{"formula": "monoclinic hafnium(IV) oxide", "case": "defect pair of a silicon atom occupying a hafnium lattice site and a nitrogen interstitial defect, charge +2, spin 1/2, about C1 symmetry, nucleus: O with 1 Si at 1.64 Å and 2 Hf at 2.08 to 2.15 Å, 2.68 Å from the atom with the most spin", "xc": "DD-PBE0 on HSE06 geometries", "a_iso(¹⁷O) [MHz]": -3.76, "¹⁷O dipolar hyperfine coupling T (A∥ = a_iso + 2T) [MHz]": -2.46, "¹⁷O NQCC [MHz]": -3.29, "Voronoi spin population of the atom [electrons]": 0.013}
{"formula": "theta-Al2O3", "sg": "C2/m", "case": "Mg on Al's site next to Si on Al's site, charge -1, spin 1/2, on the Al site with 4 O at a mean 1.77 Å and the Al site with 6 O at a mean 1.93 Å, about C1 symmetry, nucleus: O with 1 Si at 1.71 Å and 2 Al at 1.87 to 1.90 Å, 1.71 Å from the atom with the most spin", "xc": "HSE06", "remark": "this charge is never the stable one", "a_iso(¹⁷O) [MHz]": -119, "¹⁷O dipolar hyperfine coupling T (A∥ = a_iso + 2T) [MHz]": -9.66, "¹⁷O NQCC [MHz]": 3.65, "quadrupole asymmetry parameter": 0.86, "Voronoi spin population of the atom [electrons]": 0.077, "PAW-sphere s spin population of the atom [electrons]": 0.013}